Calculated properties

When the band of the rock of CH3 bonded to O (4 modes per cell) at the reacting site after the step O-Hf(OMe)3* + H2O → O-Hf(OH)(OMe)2* + MeOH (earlier: Hf(OMe)4 monomer binds at O-H and loses OMe as MeOH) on α-cristobalite SiO2(101) surface with 4.9 single silanol groups per nm² (in-plane cell area of 1.6 nm²) is calculated with rev-vdW-DF2 (remark: not checked against measurements; the product may have lower forms), the infrared band strength per cell for out-of-plane polarisation is 3.8 km/mol.